Q: What does transition-state theory on optB88-vdW//r2SCAN+rVV10 give for (benzene)(1,3-cyclohexadiene)ruthenium adsorbed on a full inhibitor layer of acetic acid (bound by AcOH → C2H3O2* + ½ H2; 5.6 per nm²), less one molecule per cell, on bare TiN(100) (1.78 nm² cell, gas at 10 Pa) (remark: not checked against measurements; its electronic state is in doubt; with estimated vibrations)?
A: The log10 θ_eq of the intact molecule at 250 °C, neglecting reactions is -3.0.